We ran PBEsol (partly with r²SCAN force constants) + T-matrix and Boltzmann transport on a C-on-O substitution in baddeleyite-type HfO2 (threefold O site, charge -2, no free-carrier scattering, averaged over directions) (remark: the same calculation in r2SCAN missed its lab check on dopants that give free carriers; the defect's scattering is probably a little low; the host's anharmonic force constants fit less well than usual) and found that its threshold defect concentration (10% decrease in lattice thermal conductivity κ_lat, 300 K) is 4.9e+19 cm⁻³ and its threshold defect concentration (50% decrease in lattice thermal conductivity κ_lat, 300 K) is 8.6e+20 cm⁻³.